Computed values

DFT-HSE06 run on 4H-SiC, O–Ga complex (Oᵢ–Ga_Si), 4H polytype, charge 0, spin 1/2, on the quasi-cubic site of Si, about Cs symmetry, nucleus: C with 1 O at 1.35 Å and 2 Si at 1.81 Å, with the most spin finished: smallest-magnitude principal value of the ¹³C hyperfine tensor = 11.5 MHz, principal ¹³C hyperfine coupling constant of intermediate magnitude = 14.9 MHz, principal ¹³C hyperfine coupling constant of largest magnitude = 213 MHz, core-polarization contribution to the ¹³C isotropic hyperfine coupling constant = -76.4 MHz